First-principles data

Within HSEsol, the (11-20) surface of Sc2Te3 in R-3 (7.0 Å film) is found to have a calculated bandgap of 1.72 eV. Within HSEsol, Ge7S2Se2Te3 in Cm is found to have a calculated widest DOS gap near the Fermi level EF of 0.576 eV and a calculated E_gap (HOMO-LUMO) of 0.576 eV. Within TASK, the (001) surface plane of Ta5Mo2 in C2/m (21.5 Å film) is found to have a work function Φ of 3.28 eV. The (10-11) surface plane of α-titanium in P63/mmc (19.8 Å film) was studied in LDA, where its average DOS within approximately ±0.2 eV of the Fermi level equals 1.472 states/eV per atom. Within PBEsol, the (010) surface plane of SrCoTeO5 in C2/c (9.4 Å film) is found to have a magnetic moment of 0.38 μB/atom. Within mTASK, the (110) surface plane of beryllium dihydride in I-42d (13.9 Å film) is found to have an ionization potential (IP) of 8.70 eV. Ta3NbO10 in Pm was studied in BLYP, where its enthalpy of formation equals -2.99 eV per atom. Ca3AuIn3Si2 in P-62m was studied in optB88-vdW (remark: doubtful: it includes the strain energy of another functional's geometry), where its enthalpy of formation equals -0.55 eV per atom.